Calculated properties

[RPBE on rescaled r²SCAN geometries] AlNi [Pm-3m], freestanding (111) thin film (t = 0.74 nm), conduction along [10-1] at 300 K, ordered array of 7.1 nitrogen adatoms per nm² on the upper face of 9 atomic layers ending in aluminum on both sides (remark: not checked against measurements): ballistic conductance per width (Fermi level shifted by -0.2 eV) = 3.34 G₀/nm, ballistic conductance per width (Fermi level shifted by -0.1 eV) = 4.31 G₀/nm, ballistic conductance per width (Fermi level shifted by +0.1 eV) = 4.62 G₀/nm, ballistic conductance per width (Fermi level shifted by +0.2 eV) = 4.39 G₀/nm
[RPBE on rescaled r²SCAN geometries] Mo [Im-3m], freestanding (111) thin film (t = 0.18 nm), thickness 2 ML, temperature 300 K, current direction [1-21] (remark: not checked against measurements; gapped, so only thermal carriers conduct and the value is very unsure): ballistic conductance per width = 0.000 G₀/nm, ballistic conductance per cross-sectional area = 0.000 ×10¹⁵ S/m², ratio to the bulk's ballistic conductance per area = 0.000, ratio to the bulk's conductivity (at the same constant relaxation time) = 0.000
[PBEsol + non-self-consistent spin-orbit coupling on rescaled r²SCAN geometries] Ir [Fm-3m], free-standing 1.78 nm thick (111) film, 8 atomic layers, with 7.8 H atoms/nm² adsorbed in an ordered layer on the top face, 300 K, current along [1-21] (remark: not checked against measurements): ballistic conductance per width = 31.8 G₀/nm, ballistic conductance per cross-sectional area = 1.39 ×10¹⁵ S/m², ratio to the bulk's ballistic conductance per area = 0.724, ratio to the bulk's conductivity (at the same constant relaxation time) = 0.553, ratio to the clean film's ballistic conductance (along the same crystal direction) = 0.874
[PBEsol on rescaled r²SCAN geometries] AlRu [Pm-3m], freestanding (110) thin film (t = 1.05 nm), 5 atomic layers thick, top surface covered by an ordered chlorine overlayer at 7.9 atoms nm⁻², T = 300 K, current ∥ [001] (remark: not checked against measurements; functionals differ widely on its moments; the adsorbed atoms are so close that they probably repel and overlap): ballistic conductance per width (Fermi level shifted by -0.2 eV) = 17.7 G₀/nm, ballistic conductance per width (Fermi level shifted by -0.1 eV) = 17.2 G₀/nm, ballistic conductance per width (Fermi level shifted by +0.1 eV) = 14.3 G₀/nm, ballistic conductance per width (Fermi level shifted by +0.2 eV) = 11.2 G₀/nm
[DFT (r2SCAN)] MoSi2 [I4/mmm], freestanding (101) thin film (t = 2.96 nm), atomic layers: 30, termination: Si on Mo (both faces), unrelaxed first interlayer spacing: 0.99 Å, temperature: 300 K, current direction: [1-1-1] (remark: not checked against measurements): ballistic conductance per width = 8.57 G₀/nm, ballistic conductance per cross-sectional area = 0.224 ×10¹⁵ S/m², ratio to the bulk's ballistic conductance per area = 1.66, ratio to the bulk's conductivity (at the same constant relaxation time) = 0.935
[DFT (r2SCAN)] MoP [P-6m2], freestanding (10-10) thin film (t = 3.08 nm), asymmetric slab of 22 atomic layers, P-terminated top surface, T = 300 K, transport along [0001] (remark: not checked against measurements): ballistic conductance per width = 22.5 G₀/nm, ballistic conductance per cross-sectional area = 0.566 ×10¹⁵ S/m², ratio to the bulk's ballistic conductance per area = 0.771, ratio to the bulk's conductivity (at the same constant relaxation time) = 0.584
[PBEsol on rescaled r²SCAN geometries] Cu [Fm-3m], freestanding (111) thin film (t = 2.27 nm), thickness 11 ML, temperature 300 K, current direction [1-21] (remark: not checked against measurements): ballistic conductance per width (Fermi level shifted by -0.2 eV) = 31.7 G₀/nm, ballistic conductance per width (Fermi level shifted by -0.1 eV) = 32.0 G₀/nm, ballistic conductance per width (Fermi level shifted by +0.1 eV) = 32.6 G₀/nm, ballistic conductance per width (Fermi level shifted by +0.2 eV) = 32.5 G₀/nm
[DFT (r2SCAN)] CoSi2 [Fm-3m], freestanding (111) thin film (t = 0.82 nm), 8-layer slab, Si-terminated on both sides, outermost Si–Si interlayer spacing 1.53 Å before relaxation, transport along [1-21] at 300 K (remark: not checked against measurements): ballistic conductance per width = 6.50 G₀/nm, ballistic conductance per cross-sectional area = 0.616 ×10¹⁵ S/m², ratio to the bulk's ballistic conductance per area = 0.758, ratio to the bulk's conductivity (at the same constant relaxation time) = 0.694
[PBEsol on rescaled r²SCAN geometries] NiSi [Pnma], freestanding (010) thin film (t = 1.84 nm), 11 atomic layers thick, top surface covered by an ordered nitrogen overlayer at 3.5 atoms nm⁻², T = 300 K, current ∥ [100] (remark: not checked against measurements): ballistic conductance per width = 11.6 G₀/nm, ballistic conductance per cross-sectional area = 0.490 ×10¹⁵ S/m², ratio to the bulk's ballistic conductance per area = 0.749, ratio to the bulk's conductivity (at the same constant relaxation time) = 0.543, ratio to the clean film's ballistic conductance (along the same crystal direction) = 0.798